First-principles data

Task: estimate the PBEsol on HSE06 geometries result for La-site Cr (CrLa) in hexagonal La2O3 (charge -1, spin 2, about C1 symmetry, nucleus: Cr with 4 O at 2.00 to 2.11 Å, part of the defect and with the most spin) (remark: transition-metal guests' couplings missed their lab check; the orbital term is left out, and may be large).
Answer: A_iso(⁵³Cr) -3.21 MHz and ⁵³Cr dipolar hyperfine coupling A_dip (A∥ = A_iso + 2A_dip) -3.76 MHz

Task: estimate the HSE result for Cr on Al's site in wurtzite AlN [P63mc] (charge -1, spin 2, about C3v symmetry, nucleus: Cr with 4 N at 2.03 to 2.07 Å, part of the defect and with the most spin) (remark: transition-metal guests' couplings missed their lab check; the orbital term is left out, and may be large).
Answer: A_iso(⁵³Cr) 21.9 MHz and ⁵³Cr dipolar hyperfine coupling A_dip (A∥ = A_iso + 2A_dip) 6.56 MHz

Task: estimate the DD-PBE0 on HSE06 geometries result for the Cr-Au pair (Cr_i–Au_Si) in Si-I (charge +1, spin 1, about C3v symmetry, nucleus: Cr with 9 Si at 2.49 to 2.77 Å and 1 Au at 2.59 Å, part of the defect and with the most spin) (remark: transition-metal guests' couplings missed their lab check; may be spin-contaminated; the orbital term is left out, and may be large).
Answer: A_iso(⁵³Cr) 36.2 MHz and ⁵³Cr dipolar hyperfine coupling A_dip (A∥ = A_iso + 2A_dip) 3.54 MHz

Q: What does r2SCAN on HSE06 geometries give for Hf-site Cr (CrHf) in HfZrO4 [#7] (polar orthorhombic phase, Hf and Zr in alternate (001) planes, charge -2, spin 2, about C1 symmetry, nucleus: Cr with 5 O at 2.05 to 2.28 Å, part of the defect and with the most spin) (remark: transition-metal guests' couplings missed their lab check; the orbital term is left out, and may be large; in a test radical the isotropic part was over 25% off the all-electron value)?
A: The A_iso(⁵³Cr) is 19.8 MHz and the ⁵³Cr dipolar hyperfine coupling A_dip (A∥ = A_iso + 2A_dip) is -5.80 MHz.